compound & space group & case & theory & remark & result \\
\hline
β-Ga2O3 & C2/m & interstitial O next to interstitial O, charge +1, spin 1/2, about C1 symmetry, nucleus: O with 1 O at 1.31 Å and 1 Ga at 2.02 Å, part of the defect and with the most spin & HSE06 hybrid DFT & this charge is never the stable one & isotropic ¹⁷O hyperfine coupling a -48.0 MHz; axial ¹⁷O hyperfine coupling b (A∥ = a + 2b) -95.1 MHz; quadrupole coupling eQVzz/h of ¹⁷O 15.1 MHz; field-gradient asymmetry η 0.86; net spin on the atom (in its Voronoi cell) 0.529 electrons; net s spin on the atom (in its PAW sphere) 0.009 electrons \\
rutile TiO2 with 1 Si for Ti in 8 formula units & - & (101) film clamped to the lattice of IrO2, space group P-1, the ideal rutile cell's axes, single domain at 0 K and fixed strain & DFT (PBEsol) & the same calculation in r2SCAN+rVV10 missed its lab check; undoped rutile TiO2 comes out much too soft & lowest principal static permittivity 76.0; middle principal static permittivity 105; highest principal static permittivity 157 \\
nickel monoaluminide & No. 221 & step along [011] on the Al-terminated (100) surface, unreconstructed, one layer high, from the vicinal (6 -1 1) surface with terraces 12.2 Å wide, second lowest-energy edge termination in PBEsol at midway chemical potentials, whose least coordinated atom is Al with 6 neighbours, stoichiometric, mean over the Ni atoms with 13 neighbours within 2.98 Å & DFT (PBEsol) & - & outward displacement from the bulk site (normal to the vicinal surface) 0.05 Å; mean change in its bond lengths from the bulk 0.1 %; centre of its occupied d states (relative to the Fermi level) -2.41 eV \\
gaseous HfCl2(OH) & - & name: dichloro(hydroxo)hafnium & binary-encounter-Bethe (BEB) theory on Hartree-Fock orbitals with an ωB97M-V threshold & not checked against measurements; Hartree-Fock's electronic state may differ from DFT's & total electron-impact ionization cross section at 8 eV 0.0596 Å²; total electron-impact ionization cross section at 10 eV 0.359 Å²; total electron-impact ionization cross section at 12 eV 0.621 Å²; total electron-impact ionization cross section at 15 eV 1.89 Å²; total electron-impact ionization cross section at 20 eV 4.82 Å²; total electron-impact ionization cross section at 30 eV 8.50 Å² \\